zinc blende SiGe [F-43m, #216], interstitial Ge, an ordered alloy, charge +1, spin 1/2, about Cs symmetry, nucleus: Si with 4 Ge at 2.40 to 2.51 Å and 1 Si at 2.44 Å, 2.44 Å from the atom with the most spin, mean of 2 alike
functional: r2SCAN on HSE06 geometries
remark: this charge is never the stable one; the isotropic part lacks core polarization
isotropic part of the ²⁹Si hyperfine tensor: -47.6 MHz
A_dip(²⁹Si) (A∥ = A_iso + 2A_dip): -1.70 MHz